DFT results

r2SCAN predicts that CaAgGa in P-6m2 has a states at the Fermi level per eV per atom of its element (Ca 3d) of 0.36, a states at the Fermi level per eV per atom of its element (Ag 4d) of 0.059, a states at the Fermi level per eV per atom of its element (Ga 4s) of 0.037 and a states at the Fermi level per eV per atom of its element (Ga 4p) of 0.82.
r2SCAN predicts that SrMg2IrGa in P4/mmm has a states at the Fermi level per eV per atom of its element (Sr 4d) of 0.67, a states at the Fermi level per eV per atom of its element (Ir 5d) of 0.28, a states at the Fermi level per eV per atom of its element (Ga 4s) of 0.005 and a states at the Fermi level per eV per atom of its element (Ga 4p) of 0.26.
r2SCAN gives tetragonal Mg2RhAg in P4/mmm a states at the Fermi level per eV per atom of its element (Rh 4d) of 0.34 and a states at the Fermi level per eV per atom of its element (Ag 4d) of 0.038.
r2SCAN predicts that trigonal MnRh3In2 in P-3m1 has a states at the Fermi level per eV per atom of its element (Mn 3d) of 0.15, a states at the Fermi level per eV per atom of its element (Rh 4d) of 0.25, a states at the Fermi level per eV per atom of its element (In 5s) of 0.024 and a states at the Fermi level per eV per atom of its element (In 5p) of 0.11.